crystal  symmetry  case  theory  remark  result  measured
cadmium oxide  Fm-3m  point defect Ni_{Cd}, 1/16 substitution  HSE06  doubtful: the average over energy may be far from the value at the Fermi level itself, and can even change the other way  density of states within about 0.4 eV of the Fermi energy 0.012 states/eV per atom  -
(010) BiIn3Se6 surface  P2_1/m  film 8.3 angstroms in thickness  HSE12  -  computed bandgap energy 2.72 eV  -
Sn3Ge2SiN8  R3m  point defect V_{N}^{0} (site 3 of 4), 56-atom host supercell  HISS  doubtful  total spin moment m_s of the cell 1 μB  -
(010) Lu2S2Te surface  Immm  film 7.8 angstroms in thickness  PBEsol  -  surface energy 0.47 J m⁻²  -
Zn2TaN3  C2/m  -  HSE06  doubtful: it includes the strain energy of another functional's geometry  ΔE_f -0.42 eV atom⁻¹  -
Sc2FeAg  P4/mmm  -  PET-OMat-S (machine-learned potential)  -  incompressibility 80 GPa  -
CuPbF6  R-3  -  r2SCAN  -  unit-cell parameter a 5.257 Å; lattice constant c 14.19 Å; calculated density 5.644 g/cm^3; average nearest-neighbor distance 1.981 Å; minimum distance between any two atoms 1.963 Å  -
Sn3Ge7Si2  Cm  As substituting for Ge (site 3 of 7), 1 in 21  r2SCAN  -  unit-cell parameter a 13.76 Å; b-axis length 4.173 Å; lattice constant c 11.70 Å; mean dopant-site bond length (CN = 4) 2.563 Å; per-atom volume change ΔV/V_0 0.616 %  -
VRhSb  F-43m  -  r2SCAN+rVV10  -  density of states within about 0.4 eV of the Fermi energy 0.700 states/eV per atom; spin polarization around the Fermi energy 94.11 %; maximum atom-resolved spin moment 1.249 μB  -
Zr2PdZn2  P4/mbm  point defect H_{i}^{0}, relative to the pure elements, supercell of 30 atoms  GAM  doubtful: it includes the strain energy of another functional's geometry  formation enthalpy -0.23 eV  -
(001) Zr6N2O surface  Pnnm  film 19.5 angstroms in thickness  HSE06  -  density of states within about 0.2 eV of the Fermi energy 0.443 states/eV per atom  -
Sc2TeS  P6_3/mmc  -  MACE-MPA-0 (machine-learned potential)  -  mean atomic volume 21.2 Å^3/atom  -
TaSSe  R3m  ultrathin sheet, thickness 1 layer  r2SCAN+D3(BJ)  -  density of states within about 0.2 eV of the Fermi energy 0.787 states/eV per atom  -
(110) AuCu surface  Pm-3m  film 8.6 angstroms in thickness  EAM (force field)  -  surface energy 1.32 J m⁻²  -
Ti2CuAl  P21/m  (001) surface, 15.0 Å film  PET-OMat-S (machine-learned potential)  -  surface energy 2.09 J m⁻²  -
(110) MgInBi surface  F-43m  film 7.4 angstroms in thickness  HSEsol  -  work function Φ 3.95 eV  -
NaAgF4  I4/mcm  -  mBJ  -  computed largest energy gap near the Fermi level 6.793 eV; computed energy gap between occupied and unoccupied states 2.560 eV  -
AsS2  P2_1  -  PET-OMat-S (machine-learned potential)  doubtful: it includes the strain energy of another functional's geometry  ΔE_f -0.07 eV atom⁻¹  -
Ti3CrRu4  P4/mmm  -  PET-OMat-S (machine-learned potential)  -  ΔE_f -0.50 eV atom⁻¹  -
NaCN  Pnma  -  r2SCAN  -  ΔE_f -0.30 eV atom⁻¹  NaCN (Fm-3m): formation enthalpy = -87.49 kJ/mol, or -0.3023 eV/atom (298 K)
BaPt2Al2  I4/mmm  -  SevenNet-l3i5 (machine-learned potential)  without LO-TO splitting  highest-frequency Γ mode without LO–TO splitting 271 cm-1  -
W2VReS8  Pmm2  neutral vanadium-on-W antisite defect (site 1 of 2), 24-atom host supercell  r2SCAN+D3(BJ)  -  average nearest-neighbor outward relaxation at the defect site -0.054 Å; displacement d_max of the most displaced host atom 0.055 Å  -
(110) ScAuZnAl surface  F-43m  film 9.1 angstroms in thickness  MGGAC  -  work function Φ 4.23 eV  -
(10-10) Zr3C2N surface  P-3m1  film 5.7 angstroms in thickness  r2SCAN  -  average nearest-neighbor distance 2.101 Å; distance between the top and bottom atomic planes of the slab 4.315 Å; minimum distance between any two atoms 2.068 Å  -